r²SCAN run on CaFe2O4-type BaLa2O4, (100) facet, half a layer of Ba termination above O finished: E_surf = 0.8 J/m^2
r²SCAN run on CrRh2Te4 (C2/m, no. 12), (100) facet, half a layer of Cr termination above 2 Te finished: E_surf = 0.5 J/m^2
r²SCAN run on Ru2Al3 (I4/mmm, no. 139), (101) facet, half a layer of Al termination above Al and Ru finished: E_surf = 2.7 J/m^2
r²SCAN run on RbSbO2 (C2/c, no. 15), (110) facet, Rb termination above O finished: E_surf = 0.2 J/m^2